Simulation summary

compound & space group & functional & elastic tensor component C44 [GPa] & Poisson's ratio (Voigt–Reuss–Hill average) & aggregate compressional wave velocity V_P [km s⁻¹] & polycrystalline transverse sound velocity [km s⁻¹] & Debye temperature (elastic) [K] \\
\hline
BaCrV2O8 & P-3m1, trigonal & PET-OMat-S (machine-learned potential) & 10.56 & 0.351 & 4.955 & 2.372 & 315.9 \\